Computed values

Mg7Zn2Al2 in C2/m; r2SCAN; plasma frequency: 5.99 eV; rms Fermi velocity: 8.87 ×10⁵ m/s; resistivity times mean free path: 12.9 ×10⁻¹⁶ Ω m²; lowest plasma frequency: 5.51 eV; highest plasma frequency: 6.44 eV; resistivity times mean free path along best axis: 11.4 ×10⁻¹⁶ Ω m²